compound  symmetry  case  method  remark  result
cubic copper (Cu)  Fm-3m, no. 225  vacancy-mediated bismuth diffusion, on Cu's site, paired with a vacancy of Cu  optB86b-vdW on r2SCAN geometries  not checked against measurements  activation energy for migration in three dimensions 0.84 eV; maximum saddle-point energy of the dopant-moving jumps, with the lowest dopant–vacancy pair as zero 0.24 eV; impurity–vacancy binding energy (positive if attractive) 0.59 eV
Ir(hfac)(CO)2 adsorbed on Ir(111) precovered with 15.5 Zn per nm²  -  1.61 nm² cell, hfac: hexafluoroacetylacetonate  rev-vdW-DF2  this method missed its lab check on clean surfaces; it binds differently on the clean surface  shift in adsorption energy vs. the clean surface (positive if weaker) 1.75 eV
clean β-Si₃N₄(0001) surface  -  N atom (in C6H18N3Ti; bonded to 2 C and Ti, and to Si of the surface; one of 2 alike) of reacted Ti(NMe2)4 (split into C6H18N3Ti (on N and Si) and C2H6N (on Si)), coverage 0.67 per nm²  PBEsol ΔSCF on r2SCAN+rVV10 geometries  its lab check passed, but had no case like this; the surface is metastable, as it has a lower form; other products may be lower  N 1s core-level binding energy (CLBE, from the surface's pre-adsorption vacuum level, aligned to one measured peak) 404.62 eV; N 1s chemical shift referenced to the substrate's own N 1s line 1.81 eV
diffusion of the N self-interstitial along the Σ5 (001) twist grain boundary in rock-salt TiN  -  -  GGA-PBEsol  not checked against measurements  point-defect segregation energy from bulk TiN (negative if exothermic) -5.54 eV